| Compound | Space group | Theory | E_form [eV/atom] |
|---|---|---|---|
| W2CuAl5 | P4/mmm | r2SCAN | -0.2 |
| GaV6As | Pm-3, No. 200 | r2SCAN | -0.4 |
| Ir3CuGa4 | I4/mmm | r2SCAN | -0.3 |
| Sn2Al3PdY3 | P-62m, No. 189 | r2SCAN | -0.8 |
| Y2CuSn | Amm2 | r2SCAN | -0.5 |
| Na2PaHfSe4 | P2/m | r2SCAN | -1.5 |
| DyPoBr | Pmmn, No. 59 | r2SCAN+rVV10 | -1.7 |
| Mn2RaO4 | P2_1/m, No. 11 | r2SCAN+U | -2.3 |
| Ga2Ag5Mg4 | C2/m, No. 12 | r2SCAN | -0.1 |
| MnAsO2 | P-1 | r2SCAN+U | -1.4 |
| VAlSr2O5 | Ima2, No. 46 | r2SCAN+U | -3.1 |
| Pu3RbF10 | Fm-3m, No. 225 | r2SCAN | -4.0 |